1. LaBiO₃ in R3̄m: r2SCAN volume 18.5 Å³/atom
2. W₂Ge in P4/nmm, (001) surface plane: r2SCAN (remark: on (001), next to Ge) barrier to splitting gaseous H2 in r2SCAN 0.71 eV, transition-state energy for splitting H2 in r2SCAN 0.71 eV, energy of H2's fragments side by side in r2SCAN -0.19 eV
3. LaUPt₂ in Pmmn: r2SCAN volume 24.2 Å³/atom
4. Cs2C13As3 in P-3: r²SCAN+rVV10 net magnetic moment 0.00 μB/atom